{"compound": "Mn5Ge3", "space_group": "P63/mcm", "system": "(10-10) surface", "method": "r²SCAN", "surface energy σ [J m⁻²]": 1.38}
{"compound": "Mg2CoCr3S8", "space_group": "R-3m", "system": "(02-21) surface", "method": "r²SCAN", "surface energy σ [J m⁻²]": 0.81}